{"compound": "Si(OH)3-OSi(CH3)3 cluster (model of a silylated oxide or low-k film) undergoing Si-O bond scission by water with H3PO4 assistance in aqueous solution", "system": "microsolvated by 3 extra waters, 1 mol/L etchant, associative route", "method": "PBE0-D3(BJ)/SMD//B3LYP-D4", "remark": "this method missed its lab check", "ΔG(separated reactants → reactant complex) at 25 °C [kJ/mol]": 13.2, "G_rel of the Si–O bond-forming, H-transfer transition state TS1 (25 °C, zero at separated reactants) [kJ/mol]": 75.2, "G(first intermediate, adduct) − G(separated reactants) at 25 °C [kJ/mol]": 66.4, "ΔG(TS2, 2 H transfers) vs. separated reactants at 25 °C [kJ/mol]": 79.4, "G(INT2, adduct) − G(separated reactants) at 25 °C [kJ/mol]": 79.3, "product-complex free energy at 25 °C, referenced to the free reactants [kJ/mol]": 27.0}